Simulation summary

| Compound | Symmetry | Functional | Result | expt. |
|---|---|---|---|---|
| Ca4SO3 | Pm-3m | DFT (PBEsol) | density ρ 3.095 g/cc; mean distance to the closest neighbouring atom 2.526 Å; a 5.052 Å; mean S–neighbor distance (6 nearest neighbors) 2.526 Å; mean O–neighbor distance (6 nearest neighbors) 2.526 Å | - |
| Zr₃TiNi₄Sn₄ | P4̄3m, cubic | DFT (PBEsol) | density ρ 7.829 g/cc; mean distance to the closest neighbouring atom 2.595 Å; a 6.025 Å; mean Ti–neighbor distance (4 nearest neighbors) 2.566 Å; mean Zr–neighbor distance (4 nearest neighbors) 2.623 Å | - |
| NaLi₂F₃ | Immm, orthorhombic | DFT (PBEsol) | density ρ 2.707 g/cc; mean distance to the closest neighbouring atom 2.019 Å; a 2.945 Å; b-axis length 4.351 Å; unit cell dimension c 8.988 Å; mean Li–neighbor distance (6 nearest neighbors) 2.087 Å | - |
| WC-type VN | P-6m2 | DFT (PBEsol) | density ρ 6.468 g/cc; mean distance to the closest neighbouring atom 2.041 Å; a 2.710 Å; unit cell dimension c 2.621 Å; mean distance between the vanadium site and the 6 closest atoms 2.041 Å | VN (face-centred cubic, Fm-3m): density 6.13 g/cm³ |